Simulation summary

r2SCAN meta-GGA predicts that RbMoO3(IO3) (Pna21, #33) has a heat of formation of -1.50 eV/atom. r2SCAN meta-GGA predicts that Mg5HfIr6 (Cmmm) has a heat of formation of -0.54 eV/atom.